r2SCAN+rVV10 run on Si(111) with a full layer of H, one on each top Si atom, etch step (*Si)3SiH + NH3(g) → (*Si)2SiH(NH2) + *SiH (NH3 breaking the Si-Si back bond), 1.15 nm² cell (remark: not checked against measurements) finished: adsorption energy of the reactant in the initial state, negative when bound = -0.11 eV, E(product) − E(separated reactants) = 0.65 eV, minimum ΔE_rxn over the sites sampled (separated reactants → product) = 0.53 eV